When MnMoB2 (Amm2) is calculated with r2SCAN with spin–orbit coupling, the mL(Mn) with spins along the a direction is 0.031 Bohr magnetons and the orbital moment per Mn atom (M ∥ c) is 0.022 Bohr magnetons.

When IrFe7 (I4/mmm) is calculated with r2SCAN with spin–orbit coupling, the orbital moment per Ir atom (M ∥ c) is 0.075 Bohr magnetons and the mL(Ir) with spins along the a direction is 0.069 Bohr magnetons.